| compound | system | functional | min. d(C–Zr), adsorbate C to surface Zr [Å] | largest change in Ru–C bond distance upon adsorption [Å] | largest change in C-C bond length on adsorption [Å] |
|---|---|---|---|---|---|
| Ru(EtCp)2 adsorbed on hydroxylated monoclinic ZrO2(-111), with 4.5 bridging OH per nm² | coverage 0.75 × 10¹⁴ cm⁻², molecular state | r2SCAN+rVV10 | 2.89 | 0.016 | 0.012 |